Calculated properties

formula	symmetry	method	theoretical band gap [eV]
La₃N₄Y	#221	DFT (r2SCAN)	0.1